Calculated properties

According to PBEsol, BaLa2Nb2O9 (#139) (-1% axial strain in the [100] direction) has an average volume per atom of 13.9 Å^3/atom. According to SOGGA, Na2NbBr4I2 (#139) has a theoretical VBM–CBM gap of 0.00 eV. According to PBEsol, AlSn2TaO6 (Fm-3m) (remark: doubtful) has an extinction coefficient κ (λ = 589 nm) of 0.280. According to vdW-DF2, Mg4ZnS5 (#160) has a formation energy of -1.62 eV per atom.